Simulation summary

Compound; Case; Method; Remark; Log10 of the rate constant of the reaction from the adsorbed state in s⁻¹ (250 °C)
bare TiN(100); reaction Ru(EtCp)(NC4H4) → Ru(NC4H4)* + EtCp* (Ru(EtCp)(NC4H4) = (ethylcyclopentadienyl)(pyrrolyl)ruthenium), 1.16 nm² cell, gas at 10 Pa; transition-state theory on optB88-vdW//r²SCAN+rVV10; "r2SCAN+rVV10 missed its lab check on sticking probabilities; a lower, reacted state exists; crowded by its periodic images; with estimated vibrations"; -0.8